wurtzite GaN [P63mc], As on N's site next to P on N's site, charge 0 by r2SCAN => QTAIM charge of a single Ga atom 1.5 Å away from the defect centre 1.21 e, mean QTAIM charge q(Ga) of 2 atoms 2.7 Å from the centre of the defect 1.44 e, mean QTAIM charge q(Ga) of 2 atoms 2.8 Å from the centre of the defect 1.43 e, QTAIM charge of a single N atom 3.6 Å away from the defect centre -1.61 e, mean QTAIM charge q(Ga) of 2 atoms 3.6 Å from the centre of the defect 1.63 e, mean QTAIM charge q(Ga) of 2 atoms 3.7 Å from the centre of the defect 1.42 e
β-Ga₂O₃, vacant O site (Vac_O), charge 0, on the O site with 3 Ga at 1.84 to 1.94 Å, atom: Ga with 5 O at 1.90 to 2.03 Å, 2.1 Å from the defect by r2SCAN (remark: the vacancy's electrons may be shared out unevenly) => ground-state partial charge on gallium from Bader analysis 1.89 e, Δq_Bader(Ga) relative to the pristine bulk -0.11 e